Calculated properties

Q: What does r²SCAN+rVV10 give for SnSb2SeS4 in C2/m (no spin)?
A: The ΔHf is -0.37 eV atom⁻¹.